First-principles data

MnNiSe$_{3}$ (R$\bar{3}$, no. 148); r2SCAN meta-GGA; magnetisation: 0.37 T; spin polarisation at Fermi level: 70 %
Fe$_{8}$SnZr$_{3}$ (R3m, no. 160); r2SCAN meta-GGA; magnetisation: 1.05 T; spin polarisation at Fermi level: -21 %
CuSiF$_{6}$·4H$_{2}$O (P2$_{1}$/c, no. 14); r2SCAN+U+rVV10; magnetisation: 0.070 T
Br$_{4}$Cs$_{2}$I$_{2}$Nb (I4/mmm, no. 139); r2SCAN+rVV10; magnetisation: 0.035 T
FeSn$_{4}$ (I4/mmm, no. 139); r2SCAN meta-GGA; magnetisation: 0.17 T; spin polarisation at Fermi level: 10 %
Ag$_{4}$Mg$_{3}$Zr (P4/mmm, no. 123); r2SCAN meta-GGA; magnetisation: 0.061 T; spin polarisation at Fermi level: 1 %
NiPt$_{5}$Rh$_{6}$ (Immm, no. 71); r2SCAN meta-GGA; magnetisation: 0.35 T; spin polarisation at Fermi level: 0.0 %
As$_{2}$CoCr (P$\bar{3}$m1, no. 164); r2SCAN meta-GGA; magnetisation: 0.64 T; spin polarisation at Fermi level: 59 %
Sc$_{4}$Y$_{5}$ (Fmmm, no. 69); r2SCAN meta-GGA; magnetisation: 0.081 T; spin polarisation at Fermi level: 34 %
Ni2Pt3Cu4 (C2/m); r2SCAN meta-GGA; magnetisation: 0.19 T; spin polarisation at Fermi level: -46 %
CoP4O11 (P-1); r2SCAN+U; magnetisation: 0.18 T
AcInO$_{6}$Pu (P$\bar{3}$1c, no. 163); r2SCAN+U; magnetisation: 0.16 T
Al$_{2}$MnTi (P4/mmm, no. 123); r2SCAN meta-GGA; magnetisation: 0.56 T; spin polarisation at Fermi level: -28 %
B$_{2}$K$_{3}$O$_{6}$Pu (C2/m, no. 12); r2SCAN+U; magnetisation: 0.32 T
cubic CaMn$_{7}$O$_{12}$; r2SCAN+U; magnetisation: 1.56 T; spin polarisation at Fermi level: 100 %
BiCd$_{2}$HfO$_{6}$ (R3, no. 146); r2SCAN meta-GGA; magnetisation: 0.076 T; spin polarisation at Fermi level: 21 %
Sc6CuSn2 (P-62m); r2SCAN meta-GGA; magnetisation: 0.25 T; spin polarisation at Fermi level: 55 %
Br$_{6}$Na$_{2}$PbV (R3, no. 146); r2SCAN+U+rVV10; magnetisation: 0.12 T
MnFeCl4 (C2/m); r2SCAN+U+rVV10; magnetisation: 0.088 T
Co$_{3}$Mo$_{4}$ (P6/mmm, no. 191); r2SCAN meta-GGA; magnetisation: 0.60 T; spin polarisation at Fermi level: -2 %
Gd$_{5}$Si$_{3}$ (P6$_{3}$/mcm, no. 193); r2SCAN meta-GGA; magnetisation: 2.17 T; spin polarisation at Fermi level: 92 %
AlMo4Se8 (F-43m); r2SCAN meta-GGA; magnetisation: 0.043 T
CsFTe$_{2}$U (P2$_{1}$/m, no. 11); r2SCAN+rVV10; magnetisation: 0.13 T; spin polarisation at Fermi level: 100 %
CeIO (P4/nmm, no. 129); r2SCAN+rVV10; magnetisation: 0.15 T